GFN1-xTB (tight binding) run on rhombohedral Si5Ge2Sn3 (R3m), biaxial ε_∥ = -4.5%, (0001) plane finished: E(ε) − E(0) = 26.52 meV per atom, average in-plane normal stress (+ tensile, − compressive) = -2.797 GPa
GGA-PBE run on rhombohedral CrMoC2 (R-3m), biaxial ε_∥ = +1%, (0001) plane finished: DOS within ~0.2 eV of E_F = 0.497 states/eV per atom, Fermi velocity averaged over the Fermi surface = 3.802 10⁵ m/s, spin polarization near the Fermi level = 24.11 %, largest local spin magnetic moment μ_spin = 1.862 μ_B, E(ε) − E(0) = 2.880 meV per atom, average in-plane normal stress (+ tensile, − compressive) = 4.836 GPa